Compound; System; Theory; Remark; log10 of the site-normalised net rate (s⁻¹) at 150 °C, parallel reactions not considered; log10 of the site-normalised net rate (s⁻¹) at 250 °C, parallel reactions not considered; log10 of the site-normalised net rate (s⁻¹) at 350 °C, parallel reactions not considered
OH-terminated amorphous HfO2 (6.7 OH nm⁻²); "reaction O-H* + HfCp(OMe)3 → O-Hf(C5H5)(OMe)2* + MeOH (HfCp(OMe)3 = (cyclopentadienyl)trimethoxohafnium) at a full inhibitor layer of (dimethylamino)trimethylsilane (bound by SiMe3(NMe2) + H* → SiC3H9* + C2H7N; 2.5 per nm²), less one molecule per cell,, 1.19 nm² supercell, gas pressure 10 Pa"; transition-state theory on HSE06-D3(BJ)//r2SCAN+rVV10; "not checked against measurements; one patch of a glass that a learned potential made; with estimated vibrations"; 1.9; 1.3; 0.3